Computed values

Crystal & Space group & Functional & Remark & Electron effective mass [m₀] \\
\hline
Be3 Mg1 S6 Zn2 & Pna2₁ & r2SCAN, without spin-orbit coupling, over all directions & - & 0.69 \\
Al2 C3 N6 & R3̄c & r2SCAN & - & 0.97 \\
Li2 O4 Te1 & C2/c & r2SCAN+rVV10 & - & 0.65 \\
Al1 Ca1 Nd1 O4 & P4/nmm & HSE06 with spin-orbit coupling where it matters, over all directions & without spin-orbit coupling & 0.73 \\